r2SCAN gives Sr2ScF7 (space group P21/c) a r2SCAN band gap before spin-orbit correction of 7.18 eV.
r2SCAN predicts that Na5LiBr6 (space group C2/m) has a r2SCAN band gap before spin-orbit correction of 5.15 eV.
r2SCAN gives rhombohedral NaRaSc(BO<sub>3</sub>)<sub>2</sub> (space group R-3) a r2SCAN band gap before spin-orbit correction of 4.22 eV.
r2SCAN gives rhombohedral Y<sub>2</sub>SnAt<sub>2</sub> (space group R-3m) a r2SCAN band gap before spin-orbit correction of 0.22 eV.
r2SCAN predicts that rhombohedral Ag<sub>8</sub>SF<sub>6</sub> (space group R-3) has a r2SCAN band gap before spin-orbit correction of 0.31 eV.
r2SCAN gives LaSbO4 (space group C2/c) a r2SCAN band gap before spin-orbit correction of 3.11 eV.
r2SCAN gives trigonal Y<sub>2</sub>Sc<sub>4</sub>Se<sub>9</sub> (space group P-3c1) a r2SCAN band gap before spin-orbit correction of 1.72 eV.
r2SCAN gives K3OsN3 (space group Cmcm) a r2SCAN band gap before spin-orbit correction of 2.49 eV.